DFT results

With DFT-HSE06, we obtain for the (101̄0) surface of lead sulphide [P6₃mc] (3.6 Å slab) an electron affinity of 3.2 eV. Measurements on PbS (Fm-3m) find an electron affinity of 4.6 eV (300 K).